Computed values

According to transition-state theory on HSE06-D3(BJ)//r2SCAN+rVV10, the reaction NH3(g) → NH2* + H* (dissociative adsorption) at neighbouring atoms of two dimers in one row (bare Si and bare Si) on adsorbate-free Si(001)-(2×1) (in-plane supercell area 2.36 nm²) (remark: r2SCAN+rVV10 missed its lab check on barriers; the path was followed in a higher electronic state) has a log10 of the number of barrier crossings per second per free site from the gas at 1 Torr, 600 °C of 4.5, a log10 of the number of barrier crossings per second per free site from the gas at 1 Torr, 800 °C of 4.1, a log10 of the number of barrier crossings per second per free site from the gas at 1 Torr, 1000 °C of 3.9, a log10 of the rate coefficient in s⁻¹ for crossing the barrier out of the adsorbed state at 400 °C of 4.6, a log10 of the rate coefficient in s⁻¹ for crossing the barrier out of the adsorbed state at 600 °C of 6.4 and a log10 of the rate coefficient in s⁻¹ for crossing the barrier out of the adsorbed state at 800 °C of 7.5.
At the transition-state theory on RPBE//r2SCAN+rVV10 level, the etch step (*O)SiF3 + FNO(g) → *ONO + SiF4(g) (FNO breaking the last Si-O back bond; once the site has reacted with 1 HF) on a-SiO2 (4.1 F/nm²) (reacting Si initially has nearest neighbors F at 1.56, 1.57 and 1.57 Å and O at 1.61 Å and loses its bond to the one at 1.61 Å, 1.45 nm² cell) (remark: r2SCAN+rVV10 missed its lab check on barriers; a lower path may exist; one patch of a glass that a learned potential made; one site of one small amorphous model; the surface is metastable, as it has a lower form) shows a decadic logarithm of the barrier-crossing frequency per vacant site in s⁻¹ from the gas at 1 Torr and 25 °C of -21.0, a decadic logarithm of the barrier-crossing frequency per vacant site in s⁻¹ from the gas at 1 Torr and 250 °C of -11.8 and a decadic logarithm of the barrier-crossing frequency per vacant site in s⁻¹ from the gas at 1 Torr and 600 °C of -6.7.